Formula	Space group	Case	Method	Remark	Net magnetic moment [μB/atom]
Ga3MnCa3Ge2	-	(10-10) film, approximately 12 Å thick, indexed in the ordered unit cell, with Sr on the outermost Ca sites	PBEsol	-	0.38
VHf3Se6Te2	Pm	sheet, layer count 2	r2SCAN+D3(BJ)	-	0.11
CuScYS2Te2O14	P1	-	HSE06	-	0.05
Al2Co3Si(110) surface	P4/mmm	d_slab = 5.9 Å	r2SCAN	-	0.25
CoNi4	I4/m	(110) surface, 7.8 Å film	r2SCAN+rVV10	-	1.00
Fe6PdNi5	Cmmm	(010) surface, 5.3 Å film	HSE06	-	1.98
Pd3V(0001) surface	P63/mmc	d_slab = 6.6 Å	r2SCAN	-	0.49
Bi2NiF8	C2/m	-	HSE06	not the ground state	0.18
SbVS4	C2/m	sheet, layer count 2	HSE03	-	0.33
Co2GdB2	-	(101) film, ≈10 Å thick, Co → Pt substitution at the outermost Co sites	PBEsol	-	1.44
Cr2CoSe4(001) surface	C2/m	d_slab = 10.9 Å	HSE06	doubtful: the cells may differ in a second way, such as a distortion that only some of them made, so their differences needn't come from the stated change	1.00
Al2Fe3Si(10-10) surface	P63/mmc	d_slab = 4.1 Å	HSE06	-	1.33
CoCaBaN2	C2/m	-	r2SCAN	-	0.40
FeCr2S4	C2/m	(001) surface, 15.3 Å film	BEEF-vdW	-	0.94
CoTa(10-10) surface	P63/mmc	d_slab = 4.3 Å	mBEEF	-	0.66
Pt3PdCr	Cm	-	r2SCAN	-	0.60